Calculated properties

| Crystal | Space group | Case | Theory | Strain energy [meV per atom] | Stress along the uniaxial loading direction (positive for tension) [GPa] |
|---|---|---|---|---|---|
| cubic In$_4$ZnMgO$_8$ | No. 216 | under uniaxial strain of -2.25% in the [111] direction | PBEsol | 3.670 | -4.029 |